Simulation summary

| formula | space group | system | functional | remark | result |
|---|---|---|---|---|---|
| a-HfO2 (6.7 OH/nm²) | - | reaction O-H* + HfCl4 → O-HfCl3* + HCl at a full inhibitor layer of ethanol (bound by EtOH + OH* → C2H5O* + H2O; 5.9 per nm²), supercell area 1.19 nm², p_gas = 10 Pa | transition-state theory on HSE06-D3(BJ)//r²SCAN+rVV10 | not checked against measurements; one patch of a glass that a learned potential made; with estimated vibrations | log10 of the net turnover frequency in s⁻¹ at 150 °C, neglecting competing reactions -10.6; log10 of the net turnover frequency in s⁻¹ at 250 °C, neglecting competing reactions -8.8; log10 of the net turnover frequency in s⁻¹ at 350 °C, neglecting competing reactions -7.6 |
| GeHF2-GeH3 + F⁻ reaction in water (Ge-Ge cleavage, Ge cluster model) | - | explicit solvation by 3 further H2O, 1 mol dm⁻³ etchant, by an associative mechanism | ωB97M-V/SMD//B3LYP-D4 | this method missed its lab check | ΔG_TS4 relative to the sum of the isolated reactants (H transfer, T = 25 °C) 114.6 kJ mol⁻¹; free energy of the product complex with respect to the isolated reactants at 25 °C -8.1 kJ mol⁻¹ |
| amorphous In-Ga-Zn oxide (In:Ga:Zn = 2:3:1) | - | O atom (bonded to 1 In, 1 Ga and 2 Zn; 3.75 Å from the defect) at an O vacancy (charge +2; the missing O was bonded to 1 In, 2 Ga and 1 Zn; nearest metals Ga at 1.9 Å, Ga at 2.2 Å, Zn at 2.3 Å, In at 2.7 Å and Ga at 3.0 Å) | DFT-r2SCAN | not checked against measurements; a learned potential made the glass; without the cell's charged background, about 0.2 eV higher per unit of positive charge; with the core hole its sign may differ | ΔE_B(O 1s, initial state) with respect to the pristine-film O average 0.94 eV; O 1s binding energy shift in the initial-state approximation, relative to the same atom without the defect 0.90 eV |
| antipolar o-ZrO2 (Pbca) with 3.12% Mg cation substitution compensated by 1.56% vacancies on the O sublattice | - | polar-phase (111) in-plane lattice, ε_∥ = -2%, this phase in its lowest-energy epitaxial orientation, single quasirandom Zr31MgO63 supercell | r²SCAN+rVV10 | not checked against measurements | shortest lattice parameter of the pseudocubic cell 5.005 Å; middle pseudocubic lattice parameter 5.061 Å; longest pseudocubic lattice parameter 5.219 Å |
| InGaZnO4 (IGZO) | P2/m, No. 10 | osmium at the gallium position, Ga and Zn ordered in rows, charge +2, spin 1/2, about Cs symmetry, nucleus: Zn with 4 O at 1.92 to 2.05 Å, 3.26 Å from the atom with the most spin, mean of 2 alike | r²SCAN on HSE06 geometries | the isotropic part lacks core polarization | isotropic hyperfine coupling constant of ⁶⁷Zn 8.48 MHz; axial hyperfine parameter b(⁶⁷Zn) (where A∥ = a + 2b) 0.41 MHz |
| AlCl adlayer on the Al-terminated RuAl(100) surface | - | slab cell with a surface area of 1.07 nm² | rev-vdW-DF2 | at best metastable in rev-vdW-DF2 | Φ at 11.2 adsorbates per nm² 4.72 eV; average QTAIM (Bader) charge per adsorbate at 11.2 nm⁻² -0.13 e |
| fragmentation of adsorbed SiBrCH3 into CH3 and SiBr adspecies on Si-terminated NbSi2(10-12) | - | - | RPBE//rev-vdW-DF2 | - | E_a from the adsorbed reactant 1.13 eV |
| N_O defect in a-In-Zn-O (In/Zn = 5/1) | - | at an O site with original In–O bond lengths of 2.06, 2.13 and 2.24 Å | DFT-HSE06 | a learned potential made the glass; not checked against measurements, and a related check on crystals missed; the RPA puts such levels lower in energy; one site in one model; includes a lasting rearrangement of the glass | (+/-) charge transition level below the CBM -0.18 eV |
| a-SiO2 (4.1 OH/nm²) | - | reaction OH* + triazole → C2H2N3* + H2O (triazole = 1,2,4-triazole), in-plane cell area 1.45 nm² | ωB97M-V//r²SCAN+rVV10 | not checked against measurements; one patch of a glass that a learned potential made; the slab has a lower form | reaction energy from the separated reactants to the adsorbed products -0.21 eV; reaction energy including product desorption, relative to the separated reactants 0.46 eV; reaction energy from the separated reactants to the separated products, with the surface annealed 0.25 eV; desorption energy of the gaseous by-product 0.67 eV |
| an extra Si atom in amorphous TiN | - | relaxed from the largest voids, mean over sites | DFT-r2SCAN | a learned potential made the glass | Bader charge of Si at the transition state of the easiest hop 0.44 e; volume of the Bader basin of Si at the easiest hop's saddle 13.7 Å^3; magnetic moment of Si at the saddle point of the lowest-barrier hop 0.0 μB; nearest-neighbor distance of Si at the saddle point of the lowest-barrier hop 1.80 Å |
| gas-phase reaction WO2Cl2 → WOCl2 + O | - | - | a collision-limit estimate on CCSD(T)//PBE0-D3(BJ) with Lindemann falloff | not checked against measurements; a ground state's spin is unsure | log k upper limit (base 10, k in s⁻¹) at 300 °C and 100 Pa N2 -44.2 |
| gaseous ZrCl(NMe2)⁻ | - | doublet, anion of: chloro(dimethylamido)zirconium | ωB97M-V//ωB97X-D3(BJ) | - | ΔE_elec (quartet − doublet) 0.45 eV |